Simulation summary

We ran ωB97X-D3(BJ) on the gas-phase protolysis Ru(EtCp)(dmpd) + HCl → Ru(EtCp)Cl + Hdmpd (Hdmpd: 2,4-dimethyl-1,3-pentadiene, dmpd: 2,4-dimethylpentadienyl) and found that its r(Ru–Cl) for the bond formed in the first product is 2.26 Å, its Mayer bond index for the Ru-Cl bond formed in the first product is 0.87, its first product's Hirshfeld charge on ruthenium is 0.32 e, its new H–C bond length in the second product is 1.10 Å and its Mayer bond order of the second product's new hydrogen–carbon bond is 0.96.
We ran ωB97X-D3(BJ) on the RuCl3···HCl complex in the exit channel of the gas-phase abstraction reaction between RuCl4 and atomic hydrogen (S = 1/2) (remark: spin-contaminated) and found that its Ru–Cl distance (bond broken in the reaction) is 2.47 Å, its Ru-Cl MBO (bond broken on reaction) is 0.46, its H–Cl distance (bond formed in the reaction) is 1.30 Å and its Mayer bond order of the new H–Cl bond made by the reaction is 0.91.
We ran ωB97X-D3(BJ) on the gas-phase ligand exchange Ru(C2H5)Cp(CO)2 + Al(CH3)2Cl → RuCpCl(CO)2 + Al(C2H5)(CH3)2 and found that its r(Ru–Cl) for the bond formed in the first product is 2.37 Å, its Mayer bond index for the Ru-Cl bond formed in the first product is 0.89, its first product's Hirshfeld charge on ruthenium is 0.33 e, its new Al–C bond length in the second product is 1.96 Å, its Mayer bond order of the second product's new aluminum–carbon bond is 1.01 and its partial atomic charge of aluminum in the second product (Hirshfeld method) is 0.58 e.
We ran ωB97X-D3(BJ) on the RuCl3 + SiH3Cl abstraction channel of the gas-phase RuCl4 + SiH3 reaction (remark: a ground state's spin is unsure) and found that its r(Ru–Cl) of the reacting bond in the first reactant is 2.16 Å, its first-reactant Mayer bond order for the Ru–Cl bond that undergoes reaction is 1.10 and its q(Ru) (Hirshfeld, reactant 1) is 0.51 e.